First-principles data

[OFR2] ZrZnSn2 [P4/mmm]: E_form = -0.17 eV atom⁻¹